{"compound": "aqueous [Zn(C6H8N3O2)(H2O)3]⁺", "system": "octahedral, singlet, ligand bound by 1 amine N, 1 carboxyl O and 1 ring N, protonated at ring N; ligand, in any protonation state: L-histidinate", "method": "B3LYP-D4/C-PCM with no outer waters", "distance from the Zn center to the ligand's coordinated ring nitrogen [angstrom]": 2.095, "Zn–N_amine bond distance [angstrom]": 2.125, "d(Zn–O_carboxyl) [angstrom]": 2.138, "shortest Zn–OH2 bond length [angstrom]": 2.162, "longest Zn–OH2 bond length [angstrom]": 2.209}